Computed values

(110) CsCl-type YAg surface, sites: 2 by RPA, on RPBE's structures => RPA adsorption energy of CO -1.10 eV
Ni2Pd4Cu3In3 (I4/mmm), (001) surface by RPA, on RPBE's structures => RPA adsorption energy of CO -1.01 eV
(011) orthorhombic platinum silicide surface, sites: 2 by RPA, on RPBE's structures => RPA adsorption energy of CO -0.15 eV
(0001) rhombohedral Ni3Ga2Si3 surface (R-3m), sites: 2 by RPA, on RPBE's structures => RPA adsorption energy of CO -0.30 eV
(001) tetragonal ScMg2Ir2 surface (I4/mmm), sites: 2 by RPA, on RPBE's structures => RPA adsorption energy of CO -0.19 eV
(111) cubic PtGaAl surface (F-43m), sites: 2 by RPA, on RPBE's structures => RPA adsorption energy of CO -0.34 eV
Sc2ZrMoN4 (P-1), (10-1) surface by RPA, on RPBE's structures => RPA adsorption energy of CO -1.12 eV
Sc3Ti5N8 (R-3m), (01-12) surface by RPA, on RPBE's structures => RPA adsorption energy of CO -0.33 eV
(100) monoclinic Ni3InSnS2 surface (P2/m) by RPA, on RPBE's structures => RPA adsorption energy of CO -1.31 eV
(010) orthorhombic TaNiPd4Au4 surface (Cmmm), sites: 2 by RPA, on RPBE's structures => RPA adsorption energy of CO -0.20 eV
(010) B33 nitinol surface (Cmcm) by RPA, on RPBE's structures => RPA adsorption energy of CO -1.41 eV
(10-11) hexagonal Ta2NbN3 surface (P-62m), sites: 2 by RPA, on RPBE's structures => RPA adsorption energy of CO -1.27 eV
SmPd2Al3 (P6/mmm), (10-10) surface by RPA, on RPBE's structures => RPA adsorption energy of CO -0.84 eV
(0001) trigonal Ti2CdN surface (P-3m1), sites: 2 by RPA, on RPBE's structures => RPA adsorption energy of CO -0.03 eV
La2RhZn (P21/m), (010) surface by RPA, on RPBE's structures => RPA adsorption energy of CO -1.28 eV
Ti2TaAl2C2 (R-3m), (0001) surface, sites: 2 by RPA, on RPBE's structures => RPA adsorption energy of CO -0.67 eV
(10-10) trigonal ReIrAl3 surface (P3m1) by RPA, on RPBE's structures => RPA adsorption energy of CO -1.79 eV
(100) triclinic Nb8O9N7 surface (P1), sites: 1 by RPA, on RPBE's structures => RPA adsorption energy of CO -0.49 eV
(111) orthorhombic NiPd3Cu2In2 surface (Fmmm), sites: 2 by RPA, on RPBE's structures => RPA adsorption energy of CO -1.27 eV
L12 Pt3Sn (Pm-3m), (111) surface, sites: 2 by RPA, on RPBE's structures => RPA adsorption energy of CO -1.29 eV
(0001) trigonal Ni2Te surface (P-3m1), sites: 2 by RPA, on RPBE's structures => RPA adsorption energy of CO -0.05 eV
MnP-type PtGe (Pnma), (011) surface, sites: 1 by RPA, on RPBE's structures => RPA adsorption energy of CO -0.35 eV
(0001) trigonal Zr2Ni3Pd3 surface (P3m1), sites: 2 by RPA, on RPBE's structures => RPA adsorption energy of CO -0.61 eV
(010) triclinic PdRuIr2Te8 surface (P-1), sites: 2 by RPA, on RPBE's structures => RPA adsorption energy of CO -1.52 eV
Mg2Ir2Al (I4/mmm), (001) surface, sites: 2 by RPA, on RPBE's structures => RPA adsorption energy of CO -0.19 eV
YIr2Si2 (I4/mmm), (001) surface, sites: 2 by RPA, on RPBE's structures => RPA adsorption energy of CO -1.11 eV
TiTaReAu (P4/nmm), (001) surface, sites: 2 by RPA, on RPBE's structures => RPA adsorption energy of CO -0.30 eV
NbZn2Al (P42/mmc), (111) surface by RPA, on RPBE's structures => RPA adsorption energy of CO -2.06 eV
RePt3 (R-3m), (0001) surface, sites: 2 by RPA, on RPBE's structures => RPA adsorption energy of CO -0.94 eV
(112) tetragonal ThPdAuSi2 surface (I-4m2), sites: 2 by RPA, on RPBE's structures => RPA adsorption energy of CO -0.56 eV
Ti7MoN8 (Fm-3m), (100) surface, sites: 2 by RPA, on RPBE's structures => RPA adsorption energy of CO -1.17 eV
(111) cubic PtGaGe surface (F-43m), sites: 2 by RPA, on RPBE's structures => RPA adsorption energy of CO -0.20 eV